rev-vdW-DF2 run on Mo(CO)6 adsorbed on Mo(110) precovered with 9.1 O per nm², 1.75 nm² cell finished: net Bader charge of the adsorbate = -2.52 e, adsorbate-induced work function change = 0.08 eV, ω_max of the adsorbate (harmonic) = 2065 cm-1
rev-vdW-DF2 run on cyclo[CH2CH2CH2CH2CH2CH] adsorbed on Ir(211) finished: net Bader charge of the adsorbate = -0.07 e, ΔΦ upon adsorption (1 adsorbate per 1.09 nm²) = -0.68 eV, ω_max of the adsorbate (harmonic) = 2971 cm-1
rev-vdW-DF2 run on CH3CHC(C)O on Ru(10-15) finished: net Bader charge of the adsorbate = -0.98 e, ΔΦ upon adsorption (1 adsorbate per 1.35 nm²) = -0.09 eV, ω_max of the adsorbate (harmonic) = 3029 cm-1
rev-vdW-DF2 run on CH3NH adsorbate on Al3Ta(110), Al-terminated finished: net Bader charge of the adsorbate = -0.90 e, ΔΦ upon adsorption (1 adsorbate per 1.4 nm²) = -0.28 eV, ω_max of the adsorbate (harmonic) = 3325 cm-1
r²SCAN+rVV10 run on CH4 adsorbed on bare Ni(111), coverage 1.20 per nm², intact finished: net Bader charge of the adsorbate = -0.02 e, work function shift upon adsorption = -0.18 eV, modulus of the adsorbate's Hirshfeld-projected spin magnetic moment = 0.00 μB
rev-vdW-DF2 run on Rh(PF3)4 adsorbed on Si-terminated MnP-type RhSi(011) (axes b < a < c) (remark: some starts fell apart, so it may be short-lived) finished: net Bader charge of the adsorbate = -0.53 e, ΔΦ upon adsorption (1 adsorbate per 1.58 nm²) = 0.26 eV, ω_max of the adsorbate (harmonic) = 877 cm-1
r²SCAN+rVV10 run on atomic S on Cl/Si(100)-(2×1) with a single Cl bonded to every dimer atom, surface concentration 0.85E14 cm-2 (remark: a bond of the surface opens) finished: net Bader charge of the adsorbate = -1.34 e, VL shift upon adsorption = 0.00 eV, modulus of the adsorbate's Hirshfeld-projected spin magnetic moment = 0.00 μB
rev-vdW-DF2 run on CH3C(CH)OH adsorbed on the Ni/Si termination of NiSi(111) finished: net Bader charge of the adsorbate = -1.77 e, ΔΦ upon adsorption (1 adsorbate per 1.16 nm²) = -0.52 eV, ω_max of the adsorbate (harmonic) = 3589 cm-1
r²SCAN+rVV10 run on EtOH adsorbed on bare monoclinic HfO2(001), intact molecule, surface coverage 0.95 nm^-2 (remark: the surface is metastable, as it has a lower form; at best metastable, as a reacted form is lower in r2SCAN+rVV10) finished: net Bader charge of the adsorbate = 0.03 e, VL shift upon adsorption = -0.90 eV
r²SCAN+rVV10 run on SiH3(NMe2) adsorbed on a free monolayer of WSe2, intact molecule, surface coverage 0.66 nm^-2 finished: net Bader charge of the adsorbate = 0.00 e, VL shift upon adsorption = -0.13 eV
rev-vdW-DF2 run on Si(CH3)2(N(CH3)2) adsorbate on W(110) finished: net Bader charge of the adsorbate = -0.29 e, ΔΦ upon adsorption (1 adsorbate per 1.14 nm²) = -1.05 eV, ω_max of the adsorbate (harmonic) = 3039 cm-1
rev-vdW-DF2 run on Ta(HCl)(NH2)Cl2 adsorbed on N-terminated ε-TaN(10-11) (remark: some starts fell apart, so it may be short-lived) finished: net Bader charge of the adsorbate = -0.52 e, ΔΦ upon adsorption (1 adsorbate per 1.12 nm²) = -0.48 eV, ω_max of the adsorbate (harmonic) = 3422 cm-1
rev-vdW-DF2 run on SiCl2SiCl3 adsorbed on Si-terminated tetragonal MoSi2(112) finished: net Bader charge of the adsorbate = -0.29 e, ΔΦ upon adsorption (1 adsorbate per 1.24 nm²) = 0.43 eV, ω_max of the adsorbate (harmonic) = 573 cm-1
rev-vdW-DF2 run on CH2CHCH2-precovered (6.3 nm⁻²), Si-terminated CoSi2(111) with adsorbed SiH3SiHSiH3, lateral cell area: 1.12 nm² (remark: the surface itself rearranges; an adsorbed state may be short-lived; the search may have missed a lower arrangement of the layer) finished: net Bader charge of the adsorbate = 0.01 e, adsorbate-induced work function change = 0.18 eV, ω_max of the adsorbate (harmonic) = 2157 cm-1
r²SCAN+rVV10 run on NMe2Pr adsorbed on α-cristobalite SiO2(101) with 4.9 single silanols per nm², intact molecule, surface coverage 0.61 nm^-2 finished: net Bader charge of the adsorbate = 0.11 e, VL shift upon adsorption = -0.51 eV
rev-vdW-DF2 run on CCHCHCC on Rh(211) finished: net Bader charge of the adsorbate = -0.83 e, ΔΦ upon adsorption (1 adsorbate per 1.07 nm²) = -0.35 eV, ω_max of the adsorbate (harmonic) = 3068 cm-1
rev-vdW-DF2 run on Ni(acac) adsorbed on Al/Ni-terminated NiAl(110), acac: acetylacetonate finished: net Bader charge of the adsorbate = -0.88 e, ΔΦ upon adsorption (1 adsorbate per 0.94 nm²) = -1.18 eV, ω_max of the adsorbate (harmonic) = 3109 cm-1
rev-vdW-DF2 run on Zn(dmap) adsorbed on Cu(111), dmap: 1-dimethylamino-2-propoxide finished: net Bader charge of the adsorbate = 0.07 e, ΔΦ upon adsorption (1 adsorbate per 0.9 nm²) = -1.79 eV, ω_max of the adsorbate (harmonic) = 3033 cm-1
rev-vdW-DF2 run on cyclo[CH(SiI)CHCHCHCH]* on Si-terminated C54-TiSi2(111) (remark: some starts fell apart, so it may be short-lived) finished: net Bader charge of the adsorbate = -0.22 e, ΔΦ upon adsorption (1 adsorbate per 1.36 nm²) = -0.27 eV, ω_max of the adsorbate (harmonic) = 3144 cm-1
rev-vdW-DF2 run on Al(CH3)Cp adsorbed on Al-terminated γ-TiAl(110) finished: net Bader charge of the adsorbate = -0.62 e, ΔΦ upon adsorption (1 adsorbate per 1.37 nm²) = -0.38 eV, ω_max of the adsorbate (harmonic) = 3138 cm-1
rev-vdW-DF2 run on AlBrI adsorbate on Al3Ti(110), Al-terminated finished: net Bader charge of the adsorbate = -0.72 e, ΔΦ upon adsorption (1 adsorbate per 1.4 nm²) = 0.19 eV, ω_max of the adsorbate (harmonic) = 327 cm-1
r²SCAN+rVV10 run on AlMe2Cl adsorbed on bare tetragonal SrTiO3(001), SrO-ended, intact molecule, surface coverage 0.83 nm^-2 (remark: the real surface's reconstruction is left out) finished: net Bader charge of the adsorbate = -0.04 e, VL shift upon adsorption = 1.06 eV
r²SCAN+rVV10 run on AlMe3 adsorbed on AlN(10-10), with one F on each top Al and one H on each top N, intact molecule, surface coverage 1.08 nm^-2 finished: net Bader charge of the adsorbate = 0.07 e, VL shift upon adsorption = 0.31 eV
rev-vdW-DF2 run on CH3C(CH2)N adsorbate on Mo3Si(110), Si-terminated finished: net Bader charge of the adsorbate = -1.79 e, ΔΦ upon adsorption (1 adsorbate per 1.35 nm²) = -0.38 eV, ω_max of the adsorbate (harmonic) = 3020 cm-1